{"compound": "orthorhombic Y2MnC2 (yttrium manganese carbide)", "space_group": "Pnma", "method": "r2SCAN meta-GGA", "average Bader volume of Y [Å3]": 15.4, "average Bader volume of Mn [Å3]": 15.0, "average Bader volume of C [Å3]": 16.2}
{"compound": "monoclinic As4Fe2Hf2Pd2Zr", "space_group": "Pm", "method": "r2SCAN meta-GGA", "average Bader volume of Hf [Å3]": 13.9, "average Bader volume of Zr [Å3]": 13.8, "average Bader volume of Fe [Å3]": 12.7, "average Bader volume of Pd [Å3]": 18.5, "average Bader volume of As [Å3]": 21.7}